PET-OMat-S (machine-learned potential) run on Y₂Cr₂CoAl (space group C2/m) finished: isotropic shear modulus μ (Hill approximation) = 38.48 GPa, E_VRH = 97.03 GPa, Γ-point frequency of the computational cell's topmost phonon branch = 310.8 cm^-1, ν_VRH = 0.261, longitudinal wave velocity of the polycrystalline aggregate = 4.575 km/s, transverse elastic wave velocity in the polycrystal = 2.603 km/s
MACE-MPA-0+D3(BJ) (machine-learned potential) run on Mg₄Al₃GaS₁₀ (space group Cm) finished: isotropic shear modulus μ (Hill approximation) = 27.23 GPa, E_VRH = 69.19 GPa, Γ-point frequency of the computational cell's topmost phonon branch = 571.7 cm^-1, energy relative to the composition-weighted average of Mg₂Ga₂S₅ and Mg₂Al₂S₅ in their P3̄m1 forms = -2.213 meV/atom, ν_VRH = 0.270
PET-OMat-S (machine-learned potential) run on K₂LaReN₄ (space group I4̄) (remark: doubtful: it relaxed to a cell whose proportions differ from the given one's by over 8%) finished: isotropic shear modulus μ (Hill approximation) = 13.71 GPa, E_VRH = 37.02 GPa, C11 = 75.39 GPa, C12 = 22.18 GPa, C13 = 36.65 GPa, C33 = 40.88 GPa
MACE-MPA-0 (machine-learned potential) run on HfTiVTa2C5 (space group Pm) finished: isotropic shear modulus μ (Hill approximation) = 203.1 GPa, E_VRH = 498.1 GPa, Γ-point frequency of the computational cell's topmost phonon branch = 734.7 cm^-1, energy relative to the composition-weighted average of Ti₂VTa₂C₅ and Hf₂VTa₂C₅ in their R3m forms = 12.26 meV/atom, ν_VRH = 0.226, longitudinal wave velocity of the polycrystalline aggregate = 7.320 km/s
SevenNet-l3i5 (machine-learned potential) run on Sr₄Ag₃AuBi₄ (space group P4̄3m) finished: isotropic shear modulus μ (Hill approximation) = 8.11 GPa, E_VRH = 22.91 GPa, Γ-point frequency of the computational cell's topmost phonon branch = 117.2 cm^-1, energy relative to the composition-weighted average of SrAuBi and SrAgBi in their F4̄3m forms = -9.244 meV/atom, ν_VRH = 0.412, longitudinal wave velocity of the polycrystalline aggregate = 2.672 km/s
EAM (force field) run on Pt₂AuCu₂Pd₃ (space group C2/m) finished: isotropic shear modulus μ (Hill approximation) = 55.77 GPa, E_VRH = 153.3 GPa, Γ-point frequency of the computational cell's topmost phonon branch = 225.0 cm^-1, energy relative to the composition-weighted average of Pt₂AuCu₅ and Pt₂AuPd₅ in their I4/mmm forms = 1.849 meV/atom, ν_VRH = 0.375, longitudinal wave velocity of the polycrystalline aggregate = 4.292 km/s
PET-MAD-S 1.6 (machine-learned potential) run on TiCu2Ag2Al (space group Amm2) finished: isotropic shear modulus μ (Hill approximation) = 39.43 GPa, E_VRH = 106.8 GPa, Γ-point frequency of the computational cell's topmost phonon branch = 285.0 cm^-1, energy relative to the composition-weighted average of TiCu₄Al and TiAg₄Al in their Cmmm forms = 32.34 meV/atom, ν_VRH = 0.355, longitudinal wave velocity of the polycrystalline aggregate = 4.709 km/s
MACE-MPA-0 (machine-learned potential) run on RhAu₈ (space group I4/mmm) finished: isotropic shear modulus μ (Hill approximation) = 27.56 GPa, E_VRH = 77.66 GPa, C11 = 183.8 GPa, C12 = 111.5 GPa, C13 = 131.2 GPa, C33 = 166.3 GPa
PET-OMat-S (machine-learned potential) run on LaPt₂Zn₄ (space group P4₂/mnm) finished: isotropic shear modulus μ (Hill approximation) = 22.32 GPa, E_VRH = 62.18 GPa, C11 = 112.8 GPa, C12 = 84.12 GPa, C13 = 85.05 GPa, C33 = 145.0 GPa
MACE-MPA-0+D3(BJ) (machine-learned potential) run on K2PbSn2Se4 (space group C2/m) finished: isotropic shear modulus μ (Hill approximation) = 11.03 GPa, E_VRH = 28.47 GPa, ν_VRH = 0.291, longitudinal wave velocity of the polycrystalline aggregate = 2.698 km/s, transverse elastic wave velocity in the polycrystal = 1.465 km/s, θD from elastic constants = 156.4 K
Stillinger-Weber (force field) run on Zn₇S₃Se₄ (space group Imm2) finished: isotropic shear modulus μ (Hill approximation) = 29.76 GPa, E_VRH = 79.01 GPa, Γ-point frequency of the computational cell's topmost phonon branch = 455.0 cm^-1, ν_VRH = 0.327, longitudinal wave velocity of the polycrystalline aggregate = 4.920 km/s, transverse elastic wave velocity in the polycrystal = 2.493 km/s
PET-MAD-S 1.6 (machine-learned potential) run on LiNbO3-type ZnSnO₃ finished: isotropic shear modulus μ (Hill approximation) = 83.60 GPa, E_VRH = 218.5 GPa, C11 = 328.6 GPa, C12 = 150.0 GPa, C13 = 122.2 GPa, C33 = 266.9 GPa
PET-OMAD-S (machine-learned potential) run on Ca6Cu14MgZn2Ag (space group R3m) finished: isotropic shear modulus μ (Hill approximation) = 28.77 GPa, E_VRH = 76.41 GPa, Γ-point frequency of the computational cell's topmost phonon branch = 282.9 cm^-1, energy relative to the composition-weighted average of Ca₃Cu₇MgZn and Ca₃Cu₇ZnAg in their R3̄m forms = -4.138 meV/atom, ν_VRH = 0.328, longitudinal wave velocity of the polycrystalline aggregate = 4.367 km/s
SevenNet-0 (machine-learned potential) run on VPd₂Cu (space group P4/mmm) finished: isotropic shear modulus μ (Hill approximation) = 41.09 GPa, E_VRH = 112.3 GPa, C11 = 228.5 GPa, C12 = 96.20 GPa, C13 = 115.5 GPa, C33 = 165.9 GPa
PET-OMat-S (machine-learned potential) run on Ca2LaAu2 (space group P4/mbm) finished: isotropic shear modulus μ (Hill approximation) = 15.00 GPa, E_VRH = 40.34 GPa, C11 = 60.15 GPa, C12 = 47.72 GPa, C13 = 32.16 GPa, C33 = 52.25 GPa
PET-MAD-S 1.6 (machine-learned potential) run on Cd₂SiGeP₃As (space group P1) finished: isotropic shear modulus μ (Hill approximation) = 35.45 GPa, E_VRH = 91.09 GPa, Γ-point frequency of the computational cell's topmost phonon branch = 448.6 cm^-1, energy relative to the composition-weighted average of Cd₂Si₂P₃As and Cd₂Ge₂P₃As in their C2 forms = -1.287 meV/atom, ν_VRH = 0.285, longitudinal wave velocity of the polycrystalline aggregate = 5.088 km/s